Within BLYP, a neutral Mo vacancy in tetragonal Ta3Mo2 (I4/mmm, tetragonal) (25-atom host supercell) is found to have a density of states N(E) averaged over approximately E_F ± 0.4 eV of 0.893 states/eV per atom.

a monoclinic InGaAl2O6(001) slab (C2/c, monoclinic) (10.4 Å slab) was studied in r²SCAN+D3(BJ)-ATM, where its specific surface energy equals 1.27 J/m².

rhombohedral titanium trialuminide (R-3m, rhombohedral) was studied in DFT-r2SCAN, where its length of lattice vector a equals 2.905 Å and its c equals 26.91 Å.

monoclinic TiMo2S6 (Cm, monoclinic) was studied in HSE06+D3(BJ) (remark: doubtful), where its theoretical minimum direct energy gap equals 0.567 eV.

A substitutional vanadium impurity at the Nb site in hexagonal NbAu2 (P6/mmm, hexagonal) (1 out of 9) was studied in DFT-PBEsol, where its density of states N(E) averaged over approximately E_F ± 0.4 eV equals 0.419 states/eV per atom, its spin polarization near the Fermi level equals 9.28 % and its largest single-site spin moment (m_max) equals 0.716 Bohr magnetons.

Within r²SCAN+SOC, orthorhombic Pt5Zn2Al (Pbam, orthorhombic) is found to have a density of states N(E) averaged over approximately E_F ± 0.4 eV of 0.367 states/eV per atom.

A sheet of SnPt3S4Se4 (Cm) (1 layer) was studied in HSE12+SOC (remark: doubtful), where its E_vac − E_CBM equals 4.56 eV.

Within DFT-PBEsol, a neutral interstitial Ar atom in tetragonal Y2Pt4Ge3Si (P-4m2, tetragonal) (30-atom host supercell) is found to have a density of states N(E) averaged over approximately E_F ± 0.4 eV of 0.359 states/eV per atom.

A neutral Ta vacancy in orthorhombic potassium tantalum oxide (Cmmm, orthorhombic) (40-atom host supercell) was studied in DFT (LDA), where its net magnetic moment of the simulation cell (spin only) equals 1.002 Bohr magnetons and its largest single-site spin moment (m_max) equals 0.332 Bohr magnetons.

a tetragonal ordered Ta0.2Nb0.8Mn(110) slab (P4/mmm, tetragonal) (8.6 Å slab) was studied in DFT-HSE06, where its density of states N(E) averaged over approximately E_F ± 0.2 eV equals 0.583 states/eV per atom, its spin polarization near the Fermi level equals -18.87 % and its largest single-site spin moment (m_max) equals 3.618 Bohr magnetons.

A substitutional Mn impurity at the Li site (site 2 of 2) in defect antifluorite Li6CoO4 (doped with 8.33% manganese) was studied in TPSS (remark: doubtful: the moment doesn't fit the electron count, so bands are partly filled on this k-mesh), where its net magnetic moment of the simulation cell (spin only) equals 8.136 Bohr magnetons and its largest single-site spin moment (m_max) equals 3.537 Bohr magnetons.

a cubic LiNbFeSn(110) slab (F-43m, cubic) (4.3 Å slab) was studied in DFT-PBEsol, where its largest single-site spin moment (m_max) equals 1.442 Bohr magnetons.

Co substituting for Fe in Y2FeZnC (P4/mmm) (1 in 6) was studied in DFT-HSE06, where its substitution energy equals -0.97 eV.

Within HISS, the (10-10) surface of PbSnS2 (P-3m1) (11.9 Å film) (remark: doubtful: the cells may differ in a second way, such as a distortion that only some of them made, so their differences needn't come from the stated change) is found to have a theoretical minimum direct energy gap of 1.539 eV.

Within MACE-MPA-0 (machine-learned potential), a neutral native Pd interstitial in tetragonal PdTl2F5 (P4/mmm, tetragonal) (32-atom simulation cell, with respect to the elemental phases) is found to have an E_form of 1.25 eV.

orthorhombic La2Au4Zn2AlGa (C222, orthorhombic) was studied in DFT-r2SCAN (remark: doubtful: two programs disagree under PBEsol), where its length of lattice vector a equals 6.160 Å and its b equals 11.15 Å.